At the MACE-MPA-0 (machine-learned potential) level, the (100) surface of WPtNi₂ [I-4m2] (film 7.3 angstroms in thickness) shows a surface energy per unit area of 2.54 J/m2. According to MACE-MPA-0 (machine-learned potential), the (110) surface of BaSrIn [F-43m] (film 14.4 angstroms in thickness) has a surface energy per unit area of 0.31 J/m2. At the HSE06 level, the (001) surface of Ta₅WMo₆ [Immm] (film 13.5 angstroms in thickness) (remark: doubtful: it includes the strain energy of another functional's geometry) shows a surface energy per unit area of 3.08 J/m2. According to HSE06, the (101) surface of MgIn₂Se₄ [I-42m] (film 5.2 angstroms in thickness) has a surface energy per unit area of 0.32 J/m2. At the r2SCAN level, the (11-20) surface of Cd₃HgS₂Se₂ [R3m] (film 8.4 angstroms in thickness) shows a surface energy per unit area of 0.33 J/m2. According to r²SCAN+SOC, the (100) surface of BaMgPtGe₂ [I-4m2] (film 4.4 angstroms in thickness) (remark: doubtful: it includes the strain energy of another functional's geometry) has a surface energy per unit area of 0.72 J/m2. At the HSE06 level, the (010) surface of Rb₂AgTaS₄ [Fddd] (film 16.9 angstroms in thickness) shows a surface energy per unit area of 0.20 J/m2. According to SevenNet-0 (machine-learned potential), the (001) surface of Y₂Ta₂C₃ [C2/m] (film 5.4 angstroms in thickness) has a surface energy per unit area of 1.37 J/m2. According to r2SCAN, the (11-20) surface of KTe [P6₃/mmc] (film 13.9 angstroms in thickness) has a surface energy per unit area of 0.26 J/m2. According to PET-OMAD-S+D3(BJ) (machine-learned potential), the (001) surface of IrSiTe [P2₁/c] (film 14.5 angstroms in thickness) has a surface energy per unit area of 1.78 J/m2. At the PBEsol level, the (11-20) surface of Al₂PAs [R-3m] (film 3.6 angstroms in thickness) shows a surface energy per unit area of 0.65 J/m2. At the HSE12s+SOC level, the (101) surface of CaY₂Au₃ [P4/mmm] (film 10.1 angstroms in thickness) (remark: doubtful: it includes the strain energy of another functional's geometry) shows a surface energy per unit area of 1.18 J/m2. According to r²SCAN+rVV10, the (11-20) surface of KTaO₃ [R-3] (film 8.1 angstroms in thickness) has a surface energy per unit area of 0.78 J/m2. According to HSE12s, the (10-10) surface of ScHf2Rh4Zn [R-3m] (3.9 Å film) (remark: doubtful: it includes the strain energy of another functional's geometry) has a surface energy per unit area of 2.03 J/m2. At the PBEsol+D3 level, the (100) surface of KInTe₂ [I4/mcm] (film 12.8 angstroms in thickness) (remark: doubtful: it includes the strain energy of another functional's geometry) shows a surface energy per unit area of 0.39 J/m2. At the PBEsol level, the (111) surface of VPd₃ [Pm-3m] (film 6.6 angstroms in thickness) (remark: doubtful) shows a surface energy per unit area of 1.88 J/m2.